Calculated properties

[r2SCAN on HSE06 geometries] cubic BN, Zn on the B site, charge +1, spin 1, about C3v symmetry, nucleus: B with 4 N at 1.56 to 1.57 Å, 2.8 Å from the atom with the most spin, mean of 3 alike (remark: in a test radical the isotropic part was over 25% off the all-electron value): a_iso(¹¹B) = -2.38 MHz, axial part b of the boron-11 hyperfine tensor (where A∥ = a + 2b) = 0.22 MHz